r2SCAN gives CoGe2 (space group Cmce) (+0.75% biaxial strain in the (001) plane) a density of states within about 0.4 eV of the Fermi energy of 0.400 states/eV per atom, an E(ε) − E(0) of 1.413 meV per atom and a ⟨σ∥⟩ (tension positive) of 2.067 GPa.

HSE12s gives CaMg (space group No. 65) a density of states within about 0.4 eV of the Fermi energy of 0.705 states/eV per atom.

LDA predicts that SnGe2Si (space group Pmm2) has a density of states within about 0.4 eV of the Fermi energy of 0.046 states/eV per atom and a highest Γ-point phonon frequency of the simulation cell of 371.0 1/cm.

WC gives In3SbSeS (space group Cmcm) a density of states within about 0.4 eV of the Fermi energy of 0.328 states/eV per atom.